DFT results

PBEsol, Reuss's bound at 300 K gives nickel hydride (Ni3H4) in Pm-3m a Reuss bulk modulus at 300 K by PBEsol of 171 GPa. PBEsol, Reuss's bound at 300 K gives sodium bismuth telluride (NaBiTe2) in R-3m a Reuss bulk modulus at 300 K by PBEsol of 26.5 GPa. PBEsol, Reuss's bound at 300 K predicts that thorium germanide (Th2Ge) in I4/mcm has a Reuss bulk modulus at 300 K by PBEsol of 84 GPa. PBEsol, Reuss's bound at 300 K gives sodium palladium silicide (NaPd2Si2) in I4/mmm a Reuss bulk modulus at 300 K by PBEsol of 92 GPa. PBEsol, Reuss's bound at 300 K predicts that lutetium palladium bismuth arsenide (Lu3Pd3Bi2As) in P-62m has a Reuss bulk modulus at 300 K by PBEsol of 92.1 GPa. PBEsol, Reuss's bound at 300 K predicts that intermetallic Y2Au2Cd in P4/mbm has a Reuss bulk modulus at 300 K by PBEsol of 84.4 GPa. PBEsol, Reuss's bound at 300 K gives tantalum molybdenum boride (Ta2MoB2) in P4/mbm a Reuss bulk modulus at 300 K by PBEsol of 290 GPa. PBEsol, Reuss's bound at 300 K gives niobium zinc antimonide (NbZnSb) in P4/nmm a Reuss bulk modulus at 300 K by PBEsol of 111.7 GPa. PBEsol, Reuss's bound at 300 K predicts that hafnium niobium tin carbide (HfNb4SnC4) in R3m has a Reuss bulk modulus at 300 K by PBEsol of 220 GPa. PBEsol, Reuss's bound at 300 K gives lutetium thorium tin carbide (Lu3ThSn2C2) in P3m1 a Reuss bulk modulus at 300 K by PBEsol of 85.6 GPa. PBEsol, Reuss's bound at 300 K predicts that intermetallic HgTl3Bi in I4mm has a Reuss bulk modulus at 300 K by PBEsol of 31.5 GPa. PBEsol, Reuss's bound at 300 K predicts that NiSi3P3 in Imm2 has a Reuss bulk modulus at 300 K by PBEsol of 107.3 GPa.